Sn₅SSe₂Te₂ in Imm2, #44, under biaxial strain of +2% in the (100) plane / PBE / volume per atom: 31.1 Å³/atom